Compound; Space group; Case; experimental value; Method; Remark; Result
epsilon-tricobalt nitride; -; -0.75% uniaxial strain parallel to [0001]; -; r²SCAN; -; V/N 9.5 Å³ per atom
CoIr₃Sb₄Te₄; R3, rhombohedral; -; -; PBEsol; -; V/N 21.3 Å³ per atom
A15 Ta₃Sn; -; ε_biax = -3.6% in the (001) plane, all other strains zero; unstrained Ta3Sn (A15, Pm-3n): band gap = 0 eV (a metal, no gap); r²SCAN; -; calculated energy gap 0.00 eV
ZrV2B6; P6/mmm; -; -; HSE06; -; calculated energy gap 0.00 eV
ZrV₂O₄; Imma, orthorhombic; fixed TiV₂O₄ cell; -; HSE06; -; "calculated minimum direct band gap 2.119 eV; largest on-site spin moment 2.276 μ_B"
magnesium fluosilicate; Fm3̄m, cubic; -; -; N12; doubtful; hole effective mass (harmonic mean over directions) 2.924 m_e
SrInN; P4/nmm, tetragonal; -; -; PBEsol; -; softest optical mode frequency at q = 0 (negative if unstable) 87.02 cm-1
TiMn₃Au₈; Immm, orthorhombic; -; -; r²SCAN; -; magnetic moment 1.07 μB per atom
FeRuRhGe; F4̄3m, cubic; -; -; PBEsol; without LO-TO splitting; highest Γ-point phonon frequency 226 cm-1
ordered In₀.₄Al₀.₆As; Imm2, orthorhombic; -; -; r²SCAN; without LO-TO splitting; highest Γ-point phonon frequency 356 cm-1
Ca₂Pd₂Cd; Immm, orthorhombic; -; -; HSE06; -; enthalpy of formation -0.74 eV/atom
TaMoCN; Imm2; -; -; MACE-MPA-0 (machine-learned potential); without LO-TO splitting; highest Γ-point phonon frequency 492 cm-1